First-principles data

Q: What does DFT (r2SCAN) give for BiTi2PS2 [R-3m]?
A: The formation energy per atom is -1.14 eV/atom.